VWSi4 in No. 22 / MACE-MPA-0 (machine-learned potential) / VRH shear modulus G: 163.1 GPa / E_Hill: 400.6 GPa
h-ScN in P63/mmc, started as wurtzite / PET-OMAD-S (machine-learned potential) / VRH shear modulus G: 77.09 GPa / E_Hill: 199.8 GPa / E − E_rocksalt: 140.6 meV atom⁻¹ / Poisson's ratio νH in the Hill approximation: 0.296